Crystal & System & Functional & Remark & log10 of net reaction events per site per second at 150 °C, disregarding competing reactions & log10 of net reaction events per site per second at 250 °C, disregarding competing reactions & log10 of net reaction events per site per second at 350 °C, disregarding competing reactions \\
\hline
amorphous InGaZnO4 film surface with an areal OH density of 6.9/nm² & reaction O-[C3H9Si]* + Ru(EtCp)2 → O-Ru(EtCp)* + [C3H9Si]EtCp (Ru(EtCp)2 = bis(ethylcyclopentadienyl)ruthenium) at a full inhibitor layer of (dimethylamino)trimethylsilane (bound by SiMe3(NMe2) + H* → SiC3H9* + C2H7N; 3.4 per nm²), cell footprint 1.16 nm², gas pressure set to 10 Pa & transition-state theory on r2SCAN+rVV10 & not checked against measurements; crowded by its periodic images; from a constrained structure, not a true saddle; one patch of a glass that a learned potential made; the final products' energy is unknown; the slab has a lower form; with estimated vibrations & -68.1 & -55.4 & -46.7 \\